Task: estimate the DFT (LDA) result for HfO2 in the orthorhombic Pbcn structure with 3.12% Mg on the cation sublattice and 1.56% charge-compensating vacancies on the O sublattice (clamped to the polar phase's (001) plane at -3% biaxial strain, in its own lowest orientation, one quasi-random Hf31MgO63 cell) (remark: not checked against measurements).
Answer: shortest edge length of the pseudo-cubic unit cell 4.826 Å, middle pseudocubic lattice parameter 5.019 Å and largest pseudocubic lattice parameter 5.720 Å